First-principles data

transition-state theory on optB88-vdW//r2SCAN+rVV10 (no better than guessing on published processes) run on bare Cu(111) as against amorphous SiO₂ with 4.1 × 10¹⁴ OH/cm², initial uptake of trimethylaluminium after the inhibitor bis(dimethylamino)dimethylsilane (100 Pa; a full layer wherever it stays), precursor pressure at the surface 10 Pa (remark: r2SCAN+rVV10 missed its lab check on sticking probabilities; first steps on ideal surfaces, not a film's selectivity; one patch of a glass that a learned potential made; the limits are for a further step that takes 1 s or no time; the slab has a lower form; this approach missed its lab check on selectivity; uptake on Cu(111) may be too high; uptake on SiO2 is rough) finished: lower limit of log10 of the uptake rate on Cu(111) over that on SiO2 (150 °C) = -8.7, lower limit of log10 of the uptake rate on Cu(111) over that on SiO2 (250 °C) = -2.4, lower limit of log10 of the uptake rate on Cu(111) over that on SiO2 (350 °C) = -1.8, upper limit of log10 of the uptake rate on Cu(111) over that on SiO2 (150 °C) = 5.4, upper limit of log10 of the uptake rate on Cu(111) over that on SiO2 (250 °C) = 5.3, upper limit of log10 of the uptake rate on Cu(111) over that on SiO2 (350 °C) = 5.0
r2SCAN with HSE06 band edges run on sapphire (Al₂O₃), Sn(Al) center (remark: a further charge may be stable; this method missed its lab check) finished: highest stable charge = 1 e, lowest stable charge = -1 e
HSE06 on r2SCAN geometries run on a-In–Ga–Zn–O with cation ratio In:Ga:Zn = 1:3:2, Ga atom (bonded to 4 O at 1.81 to 1.91 Å) (the higher in coupling of 2 such), pristine, quenched model 5 (remark: such values missed their lab check; a learned potential made the glass; the sign means little, as η is near 1) finished: quadrupole coupling C_Q of ⁷¹Ga = 13.5 MHz
DFT-r2SCAN run on Al3Zr in I4/mmm, Zr vacancy, D023 structure finished: relaxation volume (200-site supercell) = -6.1 Å³, distance from the vacant site to the nearest Al atom = 2.68 Å
transition-state theory on rev-vdW-DF2//r2SCAN+rVV10 (no better than guessing on published processes) run on TiN(111), with a full layer of F in the places of the next N versus amorphous SiO2 with 4.1 OH per nm², initial uptake of tricarbonyl(trimethylenemethane)ruthenium with no inhibitor, precursor at 10 Pa (remark: this method missed its lab check on sticking probabilities; first steps on ideal surfaces, not a film's selectivity; one patch of a glass that a learned potential made; the reference surface relaxed to a lower form; the slab has a lower form; this approach missed its lab check on selectivity; uptake on F-covered TiN may be too high) finished: log10 of the uptake rate on F-covered TiN over that on SiO2 (150 °C) = -14.1
DFT-r2SCAN run on cubic AlAs, Niᵢ center (remark: a lower state may be missing) finished: unpaired electrons (charge +1) = 1, unpaired electrons (charge 0) = 0.0, local moment on the Ni atom (charge +1, in its PAW sphere) = 0.61 μB
harmonic transition-state theory on optB88-vdW//rev-vdW-DF2 run on reaction NiCp(NO)* + O* → Ni(cyclo[CCHCHCHCH])(NO)* + OH* on Ni(111) (remark: the same calculation in rev-vdW-DF2 missed its lab check on barriers) finished: log10 of the forward rate constant in s⁻¹ (200 °C, per site at unit coverages) = 0.7, log10 of the forward rate constant in s⁻¹ (300 °C, per site at unit coverages) = 2.8, log10 of the forward rate constant in s⁻¹ (400 °C, per site at unit coverages) = 4.2
transition-state theory on rev-vdW-DF2 on r2SCAN+rVV10 geometries run on glassy Al₂SiO₅, one N2 molecule (remark: not checked against measurements; a learned potential made the glass; uncertain by an order of magnitude or more; a real film may be far more permeable; in some cells a lower path may be missing, or the top is approximate, as no saddle converged) finished: log10 of the permeability in mol/(m s Pa) (dilute gas, 25 °C, median over 5 cells) = -69.0, log10 of the permeability in mol/(m s Pa) (dilute gas, 200 °C, median over 5 cells) = -49.2, log10 of the permeability in mol/(m s Pa) (dilute gas, 400 °C, median over 5 cells) = -39.2, log10 of the permeability in mol/(m s Pa) (dilute gas, 900 °C, median over 5 cells) = -28.9